Q: What does r2SCAN give for Hg$_{2}$MgSTeSe (space group Cm, monoclinic)?
A: The mixing energy relative to MgHg$_{2}$STe$_{2}$ and MgHg$_{2}$SSe$_{2}$ in the P3m1 structure is 2.326 meV per atom.

Task: estimate the PBEsol result for Mg2Hg4S2TeSe3 (space group Cm).
Answer: mixing energy relative to MgHg$_{2}$STe$_{2}$ and MgHg$_{2}$SSe$_{2}$ in the P3m1 structure -3.895 meV per atom